the gas-phase dissociative ionization e⁻ + SiF3(OEt) → SiF3 + OEt⁺ (rearranged) + 2 e⁻ was studied in CCSD(T)//ωB97X-D3(BJ) (remark: not checked against measurements), where its thermodynamic energy threshold E_thr at 0 K equals 11.81 eV.
Within ωB97M-V//ωB97X-D3(BJ), the reaction RhH(PF3)4(g) + e⁻ → Rh(PF3)4⁻(g) + H(g) (remark: not checked against measurements) is found to have a thermodynamic energy threshold E_thr at 0 K of -0.64 eV.
the gas-phase dissociative ionization e⁻ + BMe(OH)2 → BMe(OH) + OH⁺ + 2 e⁻ was studied in CCSD(T)//ωB97X-D3(BJ) (remark: not checked against measurements), where its thermodynamic energy threshold E_thr at 0 K equals 19.24 eV.
Within PBE0-D3(BJ)//ωB97X-D3(BJ), the reaction WO2Br(g) + e⁻ → WO2⁻(g) + Br(g) (remark: not checked against measurements; includes a large, rough spin-orbit shift) is found to have a thermodynamic energy threshold E_thr at 0 K of 2.17 eV.